Computed values

## D022 Al3Mo
PBEsol results
wavenumber of the lowest-lying optical phonon at the Brillouin zone centre (negative if imaginary): 197.8 cm⁻¹

## rhombohedral Pb2SSe (R-3m, no. 166)
PBE results
wavenumber of the lowest-lying optical phonon at the Brillouin zone centre (negative if imaginary): 34.65 cm⁻¹

## α-quartz silicon(IV) oxide, (0001) plane strained biaxially by +3%
r²SCAN+D3(BJ)-ATM results
wavenumber of the lowest-lying optical phonon at the Brillouin zone centre (negative if imaginary): 117.9 cm⁻¹
ε∞ (isotropic average): 2.342
static refractive index n(0) averaged over directions: 1.530
signed birefringence (nε − nω): -0.001
measured: unstrained SiO2 (quartz, P3121): refractive index = 1.55 (visible range), size of the birefringence = 0.009 (approximate value); unstrained SiO2 (α-quartz, P3121): electronic permittivity = 2.4

## cubic RuWSi (F-43m, no. 216)
PBEsol results
wavenumber of the lowest-lying optical phonon at the Brillouin zone centre (negative if imaginary): 214.5 cm⁻¹

## Ba2HfZrO6 (P4/mmm)
PBEsol results
wavenumber of the lowest-lying optical phonon at the Brillouin zone centre (negative if imaginary): 84.84 cm⁻¹
ε∞ (isotropic average): 4.837

## In3PAs2 (I-4m2)
GFN1-xTB (tight binding) results
wavenumber of the lowest-lying optical phonon at the Brillouin zone centre (negative if imaginary): 23.45 cm⁻¹

## 3R-molybdenum(IV) sulfide (R3m, no. 160)
PET-OMat-S+D3(BJ) (machine-learned potential) results
wavenumber of the lowest-lying optical phonon at the Brillouin zone centre (negative if imaginary): 284.4 cm⁻¹

## Ba3SrBi2O9 (P-3m1)
SevenNet-0 (machine-learned potential) results
wavenumber of the lowest-lying optical phonon at the Brillouin zone centre (negative if imaginary): -113.7 cm⁻¹